First-principles data

p(2×2) asymmetric-dimer phase of clean Si0.5Ge0.5(100), surface Si atom (bonded to H, 2 Si and Ge; 0.7 Å below the adsorbate-free surface's top heavy atom) beside intact adsorbed SiHMe3, coverage 0.82 per nm²
functional: HSE06 ΔSCF on r2SCAN+rVV10 geometries
remark: its lab check passed, but had no case like this; one random arrangement of the alloy
core-level Si 2p3/2 binding energy (from the vacuum level of the adsorbate-free surface, calibrated to one measured line): 104.82 eV
core-level Si 2p3/2 binding-energy shift (relative to the substrate's own line): 0.60 eV

F-terminated Si(100)-(2×1) (one F per dimer atom), Si atom (in SiH2; bonded to 2 H, and to F and Si of the surface) of reacted Si2H6 (split into H4Si (with no bond to the surface) and FH2Si (with F from the slab, on Si)), coverage 0.85 per nm²
functional: PBEsol ΔSCF on r2SCAN+rVV10 geometries
remark: its lab check passed, but had no case like this; other products may be lower
core-level Si 2p3/2 binding energy (from the vacuum level of the adsorbate-free surface, calibrated to one measured line): 107.05 eV
core-level Si 2p3/2 binding-energy shift (relative to the substrate's own line): 1.41 eV

dried amorphous SiO2, with strained, exposed Si and 1.4 free OH per nm², surface Si atom (bonded to 4 O, and to N of the adsorbate; 1.4 Å below the adsorbate-free surface's top heavy atom) beside intact adsorbed SiH2(NHtBu)2, coverage 0.69 per nm²
functional: r2SCAN ΔSCF on r2SCAN+rVV10 geometries
remark: its lab check passed, but had no case like this; one small patch, and a learned potential made the glass; the surface is metastable, as it has a lower form
core-level Si 2p3/2 binding energy (from the vacuum level of the adsorbate-free surface, calibrated to one measured line): 109.19 eV
core-level Si 2p3/2 binding-energy shift (relative to the substrate's own line): 0.38 eV
initial-state part of the Si 2p3/2 shift (relative to the substrate's own line): 0.82 eV
final-state (screening) part of the Si 2p3/2 shift (relative to the substrate's own line): -0.44 eV

beta-Si3N4 (0001) (clean surface), surface Si atom (bonded to 3 N, and to C of the adsorbate; 0.3 Å below the adsorbate-free surface's top heavy atom) beside reacted hexafluoroacetylacetone (enol) (split into C5HF6O2 (on N and Si) and H (on N)), coverage 0.67 per nm²
functional: r2SCAN ΔSCF on r2SCAN+rVV10 geometries
remark: its lab check passed, but had no case like this; the surface is metastable, as it has a lower form; other products may be lower
core-level Si 2p3/2 binding energy (from the vacuum level of the adsorbate-free surface, calibrated to one measured line): 107.15 eV
core-level Si 2p3/2 binding-energy shift (relative to the substrate's own line): 0.34 eV
initial-state part of the Si 2p3/2 shift (relative to the substrate's own line): 0.37 eV
final-state (screening) part of the Si 2p3/2 shift (relative to the substrate's own line): -0.03 eV